Simulation summary

- amorphous B42N36Si22 at 2.821 g/cm³: r²SCAN+rVV10 (remark: a learned potential made the glass; this method failed its lab check; its conductivities tend to be low) thermal conductivity at 300 K from Allen-Feldman theory 1.28 W/m-K, thermal diffusivity (300 K) 0.556 mm²/s